{"formula": "O at the Σ9 (114)[1-10] symmetric tilt grain boundary in fcc Cu", "case": "one solute atom per 1.08 nm²", "xc": "RPBE", "remark": "only its sign in r2SCAN was checked against measurements", "Rice-Wang change in work of separation per solute atom, solute left in its as-cleaved position (negative if embrittling) [eV]": -1.35}
{"formula": "low-density amorphous structure of InGaZnO4 at 5.53 grams per cubic centimetre", "case": "O atom (bonded to 1 In and 2 Ga; 2.77 Å from the defect) at an O vacancy (charge +2; the missing O was bonded to 1 In, 2 Ga and 1 Zn; nearest metals Ga at 2.1 Å, Ga at 2.2 Å, In at 2.5 Å, Zn at 2.8 Å and Ga at 3.7 Å)", "xc": "r²SCAN", "remark": "not checked against measurements; a learned potential made the glass; without the cell's charged background, about 0.2 eV higher per unit of positive charge; with the core hole its sign may differ", "initial-state O 1s core-level binding energy shift relative to the O average in the defect-free film [eV]": 0.20, "O 1s binding energy shift in the initial-state approximation, relative to the same atom without the defect [eV]": -0.01}
{"formula": "reaction Ti(NH3)(Cp)* → Ti(NH2)(Cp)* + H* on N/Ti-terminated TiN(100)", "xc": "RPBE//rev-vdW-DF2", "forward activation barrier from the adsorbed reactant [eV]": 0.45}
{"formula": "alpha-cristobalite SiO2 (101) surface, single silanol coverage 4.9 /nm²", "case": "reaction O-H* + Hf(NEt2)4 → O-Hf(NEt2)3* + HNEt2 (first ligand exchange), A = 1.63 nm² per surface cell", "xc": "r²SCAN+rVV10", "change in zero-point energy on adsorption, before reaction [eV]": 0.01}
{"formula": "a free-standing (110) film of 6 cation layers cut from tetragonal (P42/nmc) Hf0.5Zr0.5O2", "case": "indexed on a 3.6 × 3.6 × 5.2 Å cell, Hf and Zr in alternate planes, with 1 HF taken up on each face per 26 Å² cell", "xc": "r²SCAN+rVV10", "remark": "not checked against measurements; it may have no barrier to the lower form; only metastable", "effective coordination number (ECoN) of cation layer 1, counted from the surface (average of the two surfaces)": 6.1, "effective coordination number (ECoN) of cation layer 2, counted from the surface (average of the two surfaces)": 7.0, "effective coordination number (ECoN) of cation layer 3, counted from the surface (average of the two surfaces)": 6.7}
{"formula": "the reaction SiH4* + F* → SiH3* + HF* on Si-terminated PtSi(011) (axes b < a < c)", "xc": "RPBE//rev-vdW-DF2", "E_a relative to separately adsorbed reactants [eV]": 1.96}
{"formula": "zinc-blende SiGe", "case": "pair made of C substituting for Si and a Si vacancy, chemically ordered alloy, total spin moment of 1 μ_B in the -1 charge state and 0 μ_B in the -2 charge state", "xc": "r²SCAN + one-dimensional multiphonon theory with HSE06 coupling", "remark": "the spin is unsure; the same atoms are lower as another defect; from an extrapolated curve; other routes probably dominate; such values missed their lab check badly, and real capture can be far faster", "σ_p(T = 300 K) for direct multiphonon capture of a hole at a defect of charge -2 [cm²]": 6.3e-21}
{"formula": "3-cation-layer free-standing (010) slab of C2/m θ-Al2O3", "case": "Miller indices referred to a 11.8 × 2.9 × 5.6 Å cell, clean surface", "xc": "one-shot HSE06 on r²SCAN+rVV10 orbitals and geometries", "remark": "not checked against measurements; the film left that phase as it relaxed, and what it became depends on the search", "surface excess energy per unit area relative to the parent crystal, averaged over both sides [J/m^2]": 1.178, "energy relative to the bulk α (corundum, R-3c) phase [meV per cation]": 830.5}
{"formula": "HCOOH(ads) → HCOO(ads) + H(ads) on the Co(0001) surface", "xc": "harmonic transition-state theory on optB88-vdW//rev-vdW-DF2", "remark": "the same calculation in rev-vdW-DF2 missed its lab check on barriers", "log10 k_f(200 °C) in s⁻¹": 11.1, "log10 k_f(300 °C) in s⁻¹": 11.5, "log10 k_f(400 °C) in s⁻¹": 11.8, "log10 k_b (s⁻¹ per site, unit coverages) at 300 °C": 3.8, "log10 of the reactive sticking probability at 300 °C": -0.1}
{"formula": "A15 Nb3Rh", "case": "r2SCAN-relaxed structure", "xc": "LAK", "product of bulk resistivity and electron mean free path, ρ₀λ, for constant mean free path [×10⁻¹⁶ Ω m²]": 15.2}
{"formula": "lanthanum-doped ZrO2 in the polar Pca2_1 phase, La on 6.25% of cation sites with compensating V_O on 1.56% of O sites", "case": "(001) film, equibiaxial strain +2%, one SQS realization, cell contents Zr30La2O63", "xc": "r²SCAN+rVV10", "density [g/cm³]": 5.872, "effective polar phonon frequency [cm⁻¹]": 272}
{"formula": "pristine m-HfO2(001)", "case": "ordered monolayer of the alcohol C12H26O (R-OH → RO* + H*, R = dodecyl, H* on a surface anion), 3.79 molecules per square nanometre, with 1 in the computational cell", "xc": "BEEF-vdW on rev-vdW-DF2 geometries", "remark": "this kind of calculation missed its lab check; such changes were mostly too negative", "vacuum level shift ΔE_vac on coating, excluding band bending [eV]": -1.48}
{"formula": "crystalline silicon (Fd-3m) doped to 1.5×10²¹ cm⁻³ with substitutional thallium (3.12 atomic percent)", "case": "periodically doped with neutral impurities, r2SCAN cell parameters from before doping, excluding SOC", "xc": "TASK on r²SCAN geometries", "remark": "not checked against measurements; the mass is rough, as the band is strongly mixed", "folding-corrected band slope dE/dk at the Fermi surface relative to the undoped band's": 0.99}
{"formula": "gaseous CuI2", "case": "name: copper diiodide", "xc": "r²SCAN-D4//ωB97X-D3(BJ)", "remark": "not checked against measurements; the double hybrid and the other functionals disagree; includes a large, rough spin-orbit shift; a ground state's spin is unsure", "adiabatic IE [eV]": 8.86}
{"formula": "the reaction Ni(CH2CHCH)* → Ni* + CH2CHCH* on Ni/Si-terminated NiSi(111)", "xc": "optB88-vdW//rev-vdW-DF2", "remark": "this method puts whole depositions too far uphill", "energy of reaction with all species adsorbed separately [eV]": -0.06}
{"formula": "ZrCuGeAs", "sg": "P4/nmm", "case": "r2SCAN-relaxed structure", "xc": "r²SCAN", "Sharvin conductance per unit area through the (001) plane [×10¹⁵ S/m²]": 0.111, "Sharvin conductance per unit area through the (100) plane [×10¹⁵ S/m²]": 0.248, "Sharvin conductance per unit area through the (110) plane [×10¹⁵ S/m²]": 0.213, "Sharvin conductance per unit area through the (101) plane [×10¹⁵ S/m²]": 0.236, "Sharvin conductance per unit area through the (111) plane [×10¹⁵ S/m²]": 0.209}
{"formula": "rutile TiO2 with 1 La for Ti and 1 interstitial Li in 8 formula units", "case": "lowest arrangement found, stress-free, space group P1, the ideal rutile cell's axes a ≤ b, single domain at 0 K and fixed strain", "xc": "GGA-PBEsol", "remark": "the same calculation in r2SCAN+rVV10 missed its lab check; the rutile cell is partly reconstructed; the cell is polar, so this may be a frozen ferroelectric's response; undoped rutile TiO2 comes out much too soft", "ΔD/(ε_0 ΔE) along c between E = ±1 MV/cm": 53.2, "electric polarisation induced by a 1 MV/cm field in the less polarisable sense of the c axis [μC cm⁻²]": 4.37, "capacitive energy density on charging to 1 MV/cm along +c or −c, whichever is dielectrically stiffer [J/cm³]": 2.13, "field-induced polarisation along c at 1 MV/cm, softer sense [μC cm⁻²]": 4.88, "energy storage density at 1 MV/cm in the softer direction along the c axis [J/cm³]": 2.49}
{"formula": "bare Ru(0001)", "case": "inhibitor layer of pinacolborane (bound by HBpin → BC6H12O2* + ½ H2), 1.57 nm² cell", "xc": "r²SCAN+rVV10", "remark": "this method missed its lab check on layers' densities and losses", "coverage-dependent reaction energy per added molecule (0 to 0.6 molecules per nm²) [eV]": -1.86, "coverage-dependent reaction energy per added molecule (0.6 to 1.3 molecules per nm²) [eV]": -1.73, "coverage-dependent reaction energy per added molecule (1.3 to 1.9 molecules per nm²) [eV]": -1.66, "coverage-dependent reaction energy per added molecule (1.9 to 2.5 molecules per nm²) [eV]": -0.77, "coverage-dependent reaction energy per added molecule (2.5 to 3.2 molecules per nm²) [eV]": 2.11}
{"formula": "B1-phase AlN with Mg occupying 25% and Ti occupying 25% of cation sites", "case": "zero external stress, random alloy modelled by one Al24Mg12Ti12N48 SQS", "xc": "HSE06 on r²SCAN+rVV10 geometries", "remark": "this method missed its lab check", "computed E_gap (counting any defect levels) [eV]": 1.82}
{"formula": "dissociation of adsorbed SiHCl3 into adsorbed SiCl3 and H on Co/Si-terminated CoSi(100) with 7.7 preadsorbed O atoms per nm²", "case": "in-plane cell area 1.17 nm²", "xc": "harmonic transition-state theory on r²SCAN+rVV10//rev-vdW-DF2", "remark": "the same calculation in rev-vdW-DF2 missed its lab check on clean surfaces' barriers; the layer has a lower arrangement that the search missed; the surface itself rearranges; the energy of spin polarization is rev-vdW-DF2's; counts from the reactant's rearranged layer; the barrier may be too low, as DFT didn't follow the whole path; the slab's lower magnetic state isn't used", "decadic logarithm of the reactive sticking coefficient at 300 °C in the absence of blocking by the layer": 0.0}
{"formula": "gas-phase dissociative ionization e⁻ + AcOtBu → (CH3)3COC(O)CH2 + H⁺ + 2 e⁻", "case": "parent molecule: tert-butyl acetate", "xc": "r²SCAN-D4//ωB97X-D3(BJ)", "0 K thermochemical limit for the reaction [eV]": 17.56}
{"formula": "Mo3Al", "sg": "Pm-3n", "case": "Cl substituting for Al", "xc": "PBEsol + defect scattering theory", "remark": "not checked against measurements", "residual resistivity increase per at.% of defects, dilute limit [μΩ cm per at.%]": 24.6}
{"formula": "reaction Al(N(CH3)2)* + H* → Al* + HN(CH3)2* on Al-terminated Al3Ti(110)", "xc": "r²SCAN+rVV10//rev-vdW-DF2", "remark": "the same calculation in rev-vdW-DF2 missed its lab check; the saddle is only one stage's, and another may be higher; a lower minimum lies just before the saddle; DFT didn't follow the whole path", "E_a relative to separately adsorbed reactants [eV]": 1.29}
{"formula": "H2O* → OH* + H* on O-precovered, Si-terminated tetragonal MoSi2(112) (14.5 O/nm²)", "case": "in-plane cell area 1.24 nm²", "xc": "RPBE//rev-vdW-DF2", "remark": "the layer has a lower arrangement that the search missed; the barrier may be too high, as the path starts above the reactants' lowest state; the surface itself rearranges; the layer rearranges into a higher form than its reference, and a lower one may exist; may include a further rebuilding of the surface; any barrier to entering the layer is left out", "TS energy vs. gas-phase reactant [eV]": 0.73}